First-principles data

crystal	symmetry	functional	magnetic moment [μB/atom]
D023-ZrGa3	I4/mmm, tetragonal	r²SCAN	0.00
monoclinic YBC	C2/m, monoclinic	r²SCAN	0.00